{"formula": "Zr10NiSnSb4", "sg": "C2", "case": "neutral Zr vacancy (15-fold site), 32-atom cell", "xc": "r2SCAN meta-GGA", "mean radial displacement of the defect's first coordination shell (positive outward) [Å]": -0.002, "largest displacement magnitude among host-lattice atoms [Å]": 0.250}
{"formula": "Rb2Cd5As4", "sg": "#63", "case": "neutral vacant Cd site (site 2 of 3), 44 atoms per supercell", "xc": "r2SCAN meta-GGA", "mean radial displacement of the defect's first coordination shell (positive outward) [Å]": 0.036, "largest displacement magnitude among host-lattice atoms [Å]": 1.820}